DFT results

formula, symmetry, case, theory, mean nearest-neighbour distance [Å], shortest center-to-vertex distance in the F coordination polyhedron [Å], maximum first-shell F–neighbour separation r_max [Å]
orthorhombic MgPdF4, Cmmm, "biaxially strained by +2% in the (010) plane, cell otherwise fixed", GGA-PBE, 2.081, 2.027, 2.229